Calculated properties

PET-OMat-S (machine-learned potential) gives C4H7BrINTe2 (Cc) (-1% uniaxial strain along [001]) a V/N of 18 Å³/atom. r²SCAN gives Pd2B (Pnnm) (-0.8% uniaxial strain along [010]) a longest B–neighbour distance in the first coordination sphere of 2.134 angstrom and a mean ε_trans of 0.375 %. PBEsol predicts that K3RhClF5 (Cm) (remark: doubtful) has an electron effective mass m* of 3.56 m_0. HSE06 predicts that Ba5 O1 Sb2 Te1 (P4/mmm) has an E_f of -1.7 eV atom⁻¹. LDA predicts that Cu1 Ni5 (P4/mmm) has a magnetic moment per atom of 0.4 Bohr magnetons per atom. HSE06+D3(BJ) gives C12H8AgN5O3 (C2) (at 1 GPa) an electron effective mass m* of 2.31 m_0. r2SCAN+rVV10 predicts that C6H6N2O2S (P-1) has an E_f of -0.2 eV atom⁻¹. r²SCAN gives Sb4 Ti1 Zr3 (P-3m1) a V/N of 24 Å³/atom. r²SCAN predicts that Ga1 In1 Nb2 Pd4 (Pmmm) has a DOS within ~0.2 eV of EF of 0.611 states/eV per atom. rVV10 predicts that C18H10Cl2N2O4 (P21/c) (at 4.5 GPa) has a frequency of the lowest Γ-point optical mode (negative values denote imaginary frequencies) of 52.52 cm-1. PET-OMAD-S (machine-learned potential) gives Cu3AgCd2Si2S8 (C2) a bulk modulus of 78 GPa. vdW-DF-cx gives Co1 Cu5 Pt1 (Cm) a magnetic moment per atom of 0.2 Bohr magnetons per atom.